First-principles data

Hf2VN3 (P-3m1), Ta substituting for V, 1 in 4
functional: r2SCAN
remark: doubtful
DOS within ~0.4 eV of EF: 0.436 states/eV per atom

Hf4SSe7 (P3m1), neutral Se vacancy (site 4 of 7), 36-atom cell
functional: r2SCAN+D3(BJ)
remark: doubtful: the moment doesn't fit the electron count, so bands are partly filled on this k-mesh
net spin magnetization integrated over the cell: 1.554 μ_B
largest local magnetic moment (spin contribution): 0.300 μ_B

hexagonal perovskite Ba₅Nb₄O₁₅, niobium-site indium (In_Nb) (3-fold site), 1 in 4
functional: r2SCAN
unit-cell parameter a: 5.807 Å
unit cell dimension c: 12.07 Å
average of the 3 shortest interatomic distances from the doping site: 2.122 Å
lattice volume change on a per-atom basis: 2.011 %

Ga₂Al₃ (#166), neutral vacant aluminum site (Va_Al) (next to 6 Al and 6 Ga), 65-atom cell
functional: r2SCAN
DOS within ~0.4 eV of EF: 0.357 states/eV per atom

MgIn₂Po₄ (#121), (101) facet, 5.7 Å film
functional: r2SCAN+D3(BJ)-ATM
remark: doubtful: it includes the strain energy of another functional's geometry
E_surf: 0.32 J m-2

Nb₅Mo₃ (#123)
functional: SevenNet-0 (machine-learned potential)
volume per atom: 17.4 Å^3/atom

Hf3ZrCo2 (Pmc21), Au substituting for Co (next to 5 Hf and 2 Zr), 1 in 8
functional: HSE06
remark: doubtful: it includes the strain energy of another functional's geometry
energy of substitution: -0.71 eV

TaW3Al12 (Immm)
functional: r2SCAN
crystallographic density Dx: 7.275 g/cc
mean NN distance: 2.679 Å
unit-cell parameter a: 5.394 Å
unit-cell edge length b: 8.283 Å
unit cell dimension c: 10.79 Å
average bond length from Ta to its 12 closest atoms: 2.793 Å

SrPtAu11 (P-1), neutral Au vacancy (site 2 of 7), 26-atom cell, from the pure elements
functional: MACE-MPA-0 (machine-learned potential)
defect formation energy: 0.60 eV

AgCuAlGaSe₄ (#6)
functional: r2SCAN
electron band mass: 0.10 m_0

Co₃GaGe₂ (#191), neutral vacant germanium site (Va_Ge), 36-atom cell, from the pure elements
functional: r2SCAN
defect formation energy: 1.98 eV

CuHg2BSe4 (I-4), Cd substituting for Cu, 1 in 5
functional: PET-OMat-S+D3(BJ) (machine-learned potential)
energy of substitution: -0.21 eV